Crystal; Symmetry; System; Method; Calculated band gap [eV]
monoclinic Hf2ZrTiN4; C2/m, No. 12; +2% uniaxial strain along [100], other dimensions held; WC; 0.00